formula & symmetry & method & result \\
\hline
monoclinic O$_8$SrTi$_4$ & C2/m & r2SCAN+U & max. atomic-sphere spin moment m$_s$ 0.67 μ_B \\
tetragonal Cu$_5$SbSi & P4/mmm & DFT-r2SCAN & Im ε$_{inter}$ at ħω = 3 eV 21; Im ε$_{inter}$ at ħω = 5 eV 6.6 \\